Calculated properties

| compound | space group | system | theory | remark | result |
|---|---|---|---|---|---|
| tetragonal Ca5RhPd4 | P4/mmm, no. 123 | (110) surface plane, 7.4-Å-thick slab | GGA-PBEsol | doubtful | density of states within about 0.2 eV of the Fermi energy 0.394 states/eV per atom |
| orthorhombic RbLiCl2 | Cmcm, no. 63 | (100) surface plane, 4.1-Å-thick slab | r²SCAN | - | calculated lowest direct bandgap 5.437 eV |